When rutile GeO2 (P42/mnm) with Ti on 6.25% of the Ge sites (2.2×10²¹ cm⁻³) (periodic array of neutral dopants, at the undoped r2SCAN lattice, no spin-orbit coupling) is calculated with r2SCAN (remark: not checked against measurements), the band centre of the lowest Ti d band within the conduction band, measured from the valence band maximum is 3.37 eV, the onset of the lowest Ti d-derived states in the conduction band above the valence band maximum is 3.22 eV, the top of the lowest Ti d-state band in the conduction band, VBM-referenced is 3.50 eV, the occupation of the lowest conduction-band Ti d level is 0.0 % and the Ti weight of the lowest Ti d level in the conduction band is 81 %.